DFT results

With r2SCAN, we obtain for Ag₄MgNiSr₆ (space group Amm2) a least plasma energy over polarisations of 2.88 eV, a ratio of the second-greatest to the greatest of the three principal plasma energies of 0.89, a share of sunlight that a flat surface absorbs of 35 %, a transmittance of daylight through a film 10 nm thick of 43 %, a plasmonic quality −ε1/ε2 at 633 nm of 0.81 and a reflectance at 633 nm of 64 %.
Calculations on Li₂NaSn (space group Fm3̄m) with r2SCAN yield a least plasma energy over polarisations of 4.97 eV, a ratio of the second-greatest to the greatest of the three principal plasma energies of 1, a share of sunlight that a flat surface absorbs of 44 %, a transmittance of daylight through a film 10 nm thick of 87 %, a plasmonic quality −ε1/ε2 at 633 nm of 0.00 and a reflectance at 633 nm of 17 %.
Calculations on In₄S₃Se₂ (space group C2/m) with r²SCAN+rVV10 yield a least plasma energy over polarisations of 3.08 eV, a ratio of the second-greatest to the greatest of the three principal plasma energies of 0.77, a share of sunlight that a flat surface absorbs of 58 %, a transmittance of daylight through a film 200 nm thick of 8 %, a plasmonic quality −ε1/ε2 at 555 nm of 0.00 and a reflectance at 555 nm of 19 %.
Calculations on Ba₃Bi₄O₁₂ (space group Im3̄m) with r²SCAN+rVV10 yield a least plasma energy over polarisations of 3.16 eV, a ratio of the second-greatest to the greatest of the three principal plasma energies of 1, a share of sunlight that a flat surface absorbs of 60 %, a transmittance of daylight through a film 10 nm thick of 85 %, a plasmonic quality −ε1/ε2 at 633 nm of 0.00 and a reflectance at 633 nm of 5 %.
With r2SCAN, we obtain for Cl₄Cu₇S₃ (space group P3m1) a least plasma energy over polarisations of 0.16 eV, a ratio of the second-greatest to the greatest of the three principal plasma energies of 1, a share of sunlight that a flat surface absorbs of 64 %, a transmittance of daylight through a film 200 nm thick of 19 %, a plasmonic quality −ε1/ε2 at 555 nm of 0.00 and a reflectance at 555 nm of 4 %.